AgGaSn (space group Fmmm, No. 69) by r2SCAN -> cell volume per atom 21.2 A^3/atom
Ru2Ir2Co (space group Immm, No. 71) by optB88-vdW (remark: doubtful: it includes the strain energy of another functional's geometry) -> formation energy from the elements 0.04 eV/atom
Mg4SnS4Te (space group R3m, No. 160) by HSE06 -> cell volume per atom 20.4 A^3/atom
ordered CdSiP1.5As0.5 (space group C2, No. 5) by PET-OMAD-S (machine-learned potential) -> VRH shear modulus G 36.86 GPa, polycrystalline Young's modulus (Hill) 95.36 GPa, Poisson's ratio (Hill) 0.294, vL (polycrystal) 5.404 km/s, vt (polycrystal) 2.920 km/s, Debye temperature from elastic wave velocities 348.7 K